Computed values

vacuum-separated ZrO2 (-111) slab containing 5 cation layers and constructed from the monoclinic structure (space group P21/c), Cl substituted for O at 2 Cl per O, 1 O replaced per 44 Å² on each face by one-shot HSE06 on r2SCAN+rVV10 orbitals and geometries (remark: not checked against measurements; the k-mesh can miss a band edge) => ionisation energy (mean of both faces) 8.28 eV, electron affinity (mean of both faces) 3.42 eV, calculated band gap (counting any surface states) 4.86 eV
Pca2_1 HfO2 (111) slab in vacuum (5 cation layers), polar axis along c, 4 HF adsorbed on each surface per 45 Å² cell by r2SCAN+rVV10 (remark: the same calculation in HSE06 missed its lab check; some molecules are loosely bound and turn easily; sensitive to the arrangement of H; the k-mesh can miss a band edge) => ionisation energy (from the bulk band edge, polarization's positive face) 6.42 eV, ionisation energy (from the bulk band edge, polarization's negative face) 9.04 eV
Pca2_1 Hf0.5Zr0.5O2 (010) slab in vacuum (6 cation layers), polar axis: c, cation order: alternating Hf/Zr planes, added O (as peroxide): 1 per face per 27 Å² cell by HSE06 on r2SCAN+rVV10 geometries (remark: this method missed its lab check; the k-mesh can miss a band edge) => ionisation energy (from the bulk band edge, face with the higher vacuum level) 8.53 eV, ionisation energy (from the bulk band edge, face with the lower vacuum level) 8.42 eV